First-principles data

weberite-type La₃TaO₇ (space group #63) by r²SCAN -> average volume per atom 15.0 Å³ per atom
CsNa3Li12Ge4O16 (space group I4/m) by HSE06 -> calculated Eg^dir 5.85 eV
ZrSn₃O₈ (space group #47) by HSE06 -> calculated electronic band gap 3.14 eV
Mg₉Sb₂PN₃ (space group #123) by a search for surface states (r2SCAN) -> calculated total extent of surface states into the band gap 0.46 eV, calculated band gap narrowing due to occupied surface states 0.00 eV, calculated extent of unoccupied surface states into the band gap 0.46 eV